Calculated properties

Formula & Space group & System & Theory & Remark & Result \\
\hline
the reaction Al(C2H5)(Cp)* → Al(C2H5)* + (Cp)* on Al-terminated γ-TiAl(110) & - & - & harmonic transition-state theory on RPBE//rev-vdW-DF2 & no saddle was found on the path & log10 of the forward rate constant in s⁻¹ (200 °C) 13.0; log10 of the forward rate constant in s⁻¹ (300 °C) 13.1; log10 of the forward rate constant in s⁻¹ (400 °C) 13.1; log10 of the backward rate constant in s⁻¹ (300 °C, per site at unit coverages) 8.3 \\
Si & Fd-3m & B dopant on the Si lattice site at the positive (interstitial) Frank partial, Burgers vector 1/3⟨111⟩, line along ⟨110⟩, fault plane (111), core structure: 5/7 ring, with every atom fourfold, one defect per 15.4 Å of line & DFT-r2SCAN & - & distance from B to its nearest atom (at the core, charge -1) 1.98 Å; Löwdin charge of B (at the core, charge -1) -0.84 e; distance of its best site from the core's centre (charge -1) 3.1 Å; excess Voronoi volume of its best site in the clean core (charge -1) -11.9 % \\
gaseous CF2ClBr & - & name: bromochlorodifluoromethane & CCSD(T)//ωB97X-D3(BJ) & - & vertical ionization energy 11.44 eV; adiabatic ionization energy 11.10 eV \\
bare Mo(110) & - & reaction PhCOOH → C7H5O2* + H* (by O-H scission; PhCOOH = benzoic acid), 1.12 nm² cell & RPBE//r2SCAN+rVV10 & not checked against measurements & reaction energy (from the separated reactants to the adsorbed products) -2.33 eV \\
the reaction Al(CH3)3* → Al(CH3)2* + CH3* on Ru(0001) precovered with 5.9 CH3 per nm² & - & 1.02 nm² cell & harmonic transition-state theory on optB88-vdW//rev-vdW-DF2 & the same calculation in rev-vdW-DF2 missed its lab check on clean surfaces' barriers; the layer rearranges into a higher form than its reference, and a lower one may exist; may be too fast, as any rise to the separated fragments isn't counted & log10 of the forward rate constant in s⁻¹ (200 °C) 10.4; log10 of the forward rate constant in s⁻¹ (300 °C) 11.0; log10 of the forward rate constant in s⁻¹ (400 °C) 11.4; log10 of the reaction probability per collision from the gas (300 °C, if the layer doesn't block it) 0.0 \\
Pca2₁ ZrO2 & - & (111) film, εxx = εyy = -1% & DFT (LDA) & not checked against measurements & mean static permittivity (at fixed strain) 23.9; static permittivity normal to the film (at fixed strain) 24.5; mean optical permittivity 5.51; static permittivity along the long axis a (at fixed strain) 20.7; static permittivity along b (at fixed strain) 25.8; static permittivity along the polar axis c (at fixed strain) 25.0 \\
CaGa2Al2 & I4/mmm & after r2SCAN structural relaxation & r2SCAN+SOC & - & product ρλ of resistivity and mean free path (constant mean free path, along a) 15.5 ×10⁻¹⁶ Ω m²; product ρλ of resistivity and mean free path (constant mean free path, along c) 32.4 ×10⁻¹⁶ Ω m²; product ρλ of resistivity and mean free path (constant mean free path, from the conductivity's mean over directions) 18.7 ×10⁻¹⁶ Ω m² \\
amorphous InZnO_x (In/Zn = 1/2) & - & hydroxyl's O at interstitial H (charge -1; with two electrons trapped on metals) & DFT-r2SCAN & such values missed their lab check; a learned potential made the glass; most sites may ionize in a larger cell; some sites include a lasting rearrangement of the glass; most sites are probably less stable than at charge +1 & size of the quadrupole coupling C_Q of ¹⁷O (mean over 8 sites) 5.41 MHz; size of the quadrupole coupling C_Q of ¹⁷O (lowest of 8 sites) 3.56 MHz; size of the quadrupole coupling C_Q of ¹⁷O (highest of 8 sites) 6.58 MHz; scatter (1σ) of the size of the quadrupole coupling C_Q of ¹⁷O (over 8 sites) 1.12 MHz \\
otherwise hydrogen-covered germanium (001)-(2×1) surface & - & reaction NH3(g) → NH2* + H* (dissociative adsorption) at the two atoms of one dimer (bare Ge and bare Ge), cell cross-section 2.56 nm² parallel to the surface & transition-state theory on HSE06-D3(BJ)//r2SCAN+rVV10 with a ωB97M-V cluster correction & r2SCAN+rVV10 missed its lab check on barriers & log10 of the rate of crossing the barrier in s⁻¹ (from the gas at 1 Torr, per free site, 300 °C) 0.2; log10 of the rate of crossing the barrier in s⁻¹ (from the gas at 1 Torr, per free site, 400 °C) 0.5; log10 of the rate of crossing the barrier in s⁻¹ (from the gas at 1 Torr, per free site, 500 °C) 0.8; log10 of the rate constant of crossing the barrier in s⁻¹ (from the adsorbed state, 300 °C) 0.8; log10 of the rate constant of crossing the barrier in s⁻¹ (from the adsorbed state, 400 °C) 2.5; log10 of the rate constant of crossing the barrier in s⁻¹ (from the adsorbed state, 500 °C) 3.7 \\
amorphous InGaZnO4 (cooled at 3 K/ps) & - & O atom (bonded to 1 In and 2 Ga; 2.95 Å from the defect) at an O vacancy (charge +2; the missing O was bonded to 2 In, 1 Ga and 1 Zn; nearest metals In at 2.4 Å, In at 2.5 Å, Zn at 2.5 Å, Ga at 2.9 Å and Ga at 3.4 Å) & LAK on r2SCAN geometries & such values missed their lab check; a learned potential made the glass & quadrupole coupling C_Q of ¹⁷O 4.37 MHz \\
TiSi2 & Fddd & He migration by the interstitial mechanism & RPBE on rescaled r2SCAN geometries & not checked against measurements & migration barrier for diffusion in three dimensions (without zero-point energy) 0.22 eV; migration barrier for diffusion in three dimensions (with zero-point energy from r2SCAN) 0.18 eV \\
α-As2Se3 & - & Cl in an interstitial position & r2SCAN+rVV10 & - & distance from the Cl atom to its nearest neighbour, As (charge +1) 2.15 Å; distance from the Cl atom to its nearest neighbour, As (charge -1) 2.49 Å \\
bilayer of H-WSTe (S-W-Te from the bottom) on MoSe2 sliding from AbA BaB to AbA CbC stacking & - & site order bottom to top, uppercase = anion, coherently strained layers & r2SCAN+rVV10 & not checked against measurements & interlayer binding energy (in AbA BaB stacking) 21.64 meV/Å²; sliding barrier (out of AbA BaB stacking) 19.66 meV per unit cell; sliding barrier per area (out of AbA BaB stacking) 2.052 meV/Å²; sliding barrier (out of AbA CbC stacking) 8.54 meV per unit cell; peak interlayer shear stress (out of AbA BaB stacking) 466 MPa \\
perovskite SrTiO3 with 4 Ca for Sr in 8 formula units & - & one quasi-random cell, (001) film at -2% biaxial strain, space group P42mc, pseudocubic axes a ≤ b & DFT-PBEsol & the same calculation in PBEsol on the r2SCAN+rVV10 structure missed its lab check; for one orientation of the dopants & optical permittivity along a 5.85; optical permittivity along b 5.85; optical permittivity along c 5.13 \\
Si0.5Ge0.5(100)-(2×1) with one Cl per dimer atom & - & etch step (*Ge)(*Si)SiCl2 + Cl(g) → (*Si)SiCl3 + *Ge• (Cl• breaking the Si-Ge back bond, from the Si side; once the site has reacted with 1 Cl2), simulation cell with a 1.22 nm² cross-section parallel to the surface & HSE06-D3(BJ)//r2SCAN+rVV10 & this method missed its lab check on barriers; includes the strain of a crowded layer; its electronic state is in doubt; one random arrangement of the alloy; semilocal DFT tends to lower or remove radicals' barriers; the saddle covers only a later part of the step; the saddle covers only part of the step & reverse barrier 0.97 eV \\
bare Pt(111) & - & inhibitor layer of butylphosphonic acid (bound by BuPO3H2 → PC4H10O3* + ½ H2), 1.67 nm² cell & RPBE//r2SCAN+rVV10 & r2SCAN+rVV10 missed its lab check on layers' densities and losses; the full layer is bonded otherwise than a lone molecule & reaction energy per added molecule (from 4.2 to 4.8 per nm²) 1.75 eV; reaction energy per added molecule (from 4.8 to 5.4 per nm²) 4.58 eV \\
gaseous SnF2 & - & name: tin difluoride & ωB97X-D3(BJ) & - & zero-point energy 0.087 eV \\
c-BP & - & H in an interstitial position, q = -1, defect density 1×10²⁰ cm⁻³, without phonon-carrier scattering & PBEsol (partly with r2SCAN force constants) + T-matrix and Boltzmann transport & the same calculation in r2SCAN missed its lab check on dopants that give free carriers; from a small supercell, whose images affect the defect strongly & lattice thermal conductivity at 300 K (free paths limited by boundaries to 20 nm) 29.1 W/(m K); lattice thermal conductivity at 300 K (free paths limited by boundaries to 100 nm) 74.2 W/(m K); lattice thermal conductivity at 300 K (free paths limited by boundaries to 1000 nm) 167 W/(m K) \\
methyl-terminated OSG (SiCOH) with Me/Si = 1.0 (Si22C22O33H66 cell) & - & reaction Si-O + H2O → Si-OH + H-O of one molecule with one Si-O bond, single site chosen for a low-energy TS and product: bond length 1.65 Å, Si under attack bound to 3 O and 1 C, departing O bound to 2 Si with a bond angle of 128° & transition-state theory on r2SCAN+rVV10 & not checked against measurements; the glass is a bond-switching model; no tunnelling or back reaction & log10 of the prefactor in s⁻¹ (including the zero-point term, 25 °C) 13.3; log10 of the rate constant in s⁻¹ (once the molecule is beside the bond, 400 °C) 1.4; log10 of the rate per bond in s⁻¹ (in equilibrium with the gas at 1 bar, 400 °C) -2.6; log10 of the prefactor in s⁻¹ (including the zero-point term, 400 °C) 12.2; log10 of the rate constant in s⁻¹ (once the molecule is beside the bond, 900 °C) 5.7; log10 of the rate per bond in s⁻¹ (in equilibrium with the gas at 1 bar, 900 °C) 0.7 \\
methyl alcohol adsorbed on a bare (110)-oriented RuO2 substrate & - & 0.85 intact molecules per nm² & r2SCAN+rVV10 & the slab's magnetism is unchecked; the slab's magnetism is probably much exaggerated & deformation energy of the surface 0.10 eV; deformation energy of the adsorbate 0.05 eV; interaction energy of the deformed adsorbate and surface -1.85 eV; nonlocal dispersion term of the adsorption energy -0.26 eV; zero-point energy change on adsorption 0.08 eV; highest harmonic wavenumber of the adsorbate 3154 cm-1 \\
α-W & - & - & LAK & not checked against measurements & Fermi surface area summed over both spins 30.1 Å⁻²; mean Fermi velocity 10.5 ×10⁵ m/s; density of states at the Fermi level 0.322 states/(eV atom) \\
NiAl & Pm-3m & Li on Al's site & PBEsol on r2SCAN geometries & not checked against measurements & solution energy (against bulk Li and bulk Al) 1.05 eV \\
gas-phase reaction Sr(dmap)2 + H2O → Sr(OH)(dmap) + Hdmap & - & dmap: 1-dimethylamino-2-propoxo & ωB97M(2)//PBE0-D3(BJ) & not checked against measurements & reaction enthalpy at 298 K 45.7 kJ/mol \\
NH3-assisted hydrolysis of the Si–F bond in Si(OH)3-F in aqueous solution & - & associative pathway, 3 additional explicit waters, etchant concentration 1 mol/L & ωB97M-V/SMD//B3LYP-D4 & this method missed its lab check; the change with temperature is unreliable & Gibbs energy barrier at 80 °C (largest rise from the reactants or any minimum reached first) 47.8 kJ/mol; log10 of the Eyring rate per bond in s⁻¹ (80 °C, 1 mol/L of etchant) 5.8 \\